Task: estimate the r²SCAN result for AlCu2LiMgTe4 in Pnma.
Answer: modulus of elasticity in shear 21 GPa and Young's modulus 53 GPa

Task: estimate the GGA-PBEsol result for C54 TiGe2 in Fddd.
Answer: bulk modulus K 126 GPa